First-principles data

* Y<sub>2</sub>TiAu<sub>6</sub> [P6/mmm]: MACE-MPA-0 (machine-learned potential) B<sub>0</sub> 98 GPa
* Nb<sub>4</sub>AlC<sub>2</sub> [R-3m]: GGA-PBEsol B<sub>0</sub> 198 GPa
* Ba<sub>4</sub>BiTe<sub>2</sub>Br [I4/mmm]: r²SCAN B<sub>0</sub> 27 GPa
* Cu<sub>4</sub>Sn [R-3m]: PET-OMat-S (machine-learned potential) B<sub>0</sub> 93 GPa
* Cr<sub>4</sub>Al<sub>23</sub> [P6<sub>3</sub>/mmc]: GGA-PBEsol B<sub>0</sub> 107 GPa
* SrAg4Ge3 [P4/mmm]: HSE B<sub>0</sub> 69 GPa
* zirconium ditelluride [R-3m]: rev-vdW-DF2 B<sub>0</sub> 25 GPa
* HfMnRhGe [F-43m]: DFT-LDA B<sub>0</sub> 225 GPa